DFT results

| Compound | Case | Functional | Remark | Average initial-state O 1s core-level binding energy shift relative to the same atoms in the defect-free structure [eV] |
|---|---|---|---|---|
| amorphous In-Ga-Zn-O (In:Ga:Zn = 5:1:6) | 11 non-hydroxyl O atoms (those within 4 Å of the defect) at interstitial H (charge -1; as a hydroxyl; nearest metals Zn at 2.6 Å, In at 2.7 Å, Ga at 2.8 Å, In at 2.9 Å and In at 2.9 Å) | r2SCAN meta-GGA | not checked against measurements; a learned potential made the glass; it may ionize in a larger cell; metals trap two of the electrons, and in HSE06 such forms are almost never as stable as charge +1; without the cell's charged background, about 0.2 eV higher per unit of positive charge | 0.05 |